First-principles data

## FeSbSe (P21/c), (010) surface
r2SCAN results
non-dissociative H$_2$ adsorption energy with the r2SCAN functional: -0.61 eV

## La$_2$ThTe$_3$ (No. 71), (1 3 0) facet
r2SCAN results
non-dissociative H$_2$ adsorption energy with the r2SCAN functional: -0.16 eV

## Y9RhTe8 (R-3), (2-1-16) surface
r2SCAN results
non-dissociative H$_2$ adsorption energy with the r2SCAN functional: -0.23 eV

## CuInS$_2$ (copper indium disulfide) (No. 33), (1 2 0) facet
r2SCAN results
non-dissociative H$_2$ adsorption energy with the r2SCAN functional: -0.07 eV

## HfNi$_{15}$Cu$_{14}$H$_{16}$ (No. 75), (0 0 1) facet
r2SCAN results
non-dissociative H$_2$ adsorption energy with the r2SCAN functional: -0.30 eV

## Mg$_8$TiHg$_7$ (No. 25), (1 1 4) facet
r2SCAN results
non-dissociative H$_2$ adsorption energy with the r2SCAN functional: -0.37 eV

## cubic Y2O3 (Ia-3), (111) surface
r2SCAN results
non-dissociative H$_2$ adsorption energy with the r2SCAN functional: -0.12 eV

## Sr$_7$Nb$_2$O$_{12}$ (No. 13), (1 0 0) facet
r2SCAN results
non-dissociative H$_2$ adsorption energy with the r2SCAN functional: -0.11 eV

## Ba$_8$MgMn$_3$O$_{12}$ (No. 6), (0 1 1) facet
r2SCAN results
non-dissociative H$_2$ adsorption energy with the r2SCAN functional: -0.15 eV

## Na2MgGeO4 (C2221), (110) surface
r2SCAN results
non-dissociative H$_2$ adsorption energy with the r2SCAN functional: -0.10 eV

## Ni$_2$Cu$_2$Zn$_3$Ge (No. 224), (1 1 0) facet
r2SCAN results
non-dissociative H$_2$ adsorption energy with the r2SCAN functional: -0.20 eV

## Sc$_5$ZrGe$_3$Se$_3$ (No. 8), (1 0 -1) facet
r2SCAN results
non-dissociative H$_2$ adsorption energy with the r2SCAN functional: -0.31 eV